DFT results

## trigonal Al1 As1 Cs1 H1 (P3m1), +0.8% biaxial strain parallel to (0001)
GW (G0W0 from PBE) results
calculated smallest direct gap: 2.648 eV

## orthorhombic Ge1 O4 W1 (Pnna), -1% biaxial strain parallel to (001)
DFT-PBEsol results
remark: doubtful: the cell may not be fully relaxed
calculated smallest direct gap: 1.252 eV

## orthorhombic C6H9FO4 (P2_12_12_1), pressurized to 2 GPa
rVV10 results
remark: doubtful: the cell isn't fully relaxed
calculated smallest direct gap: 3.960 eV

## andalusite (Al2SiO5)
DD-PBE0 results
calculated smallest direct gap: 8.697 eV
experiment: band gap = 9.2 eV (andalusite, 300 K, normal-incidence specular reflectance)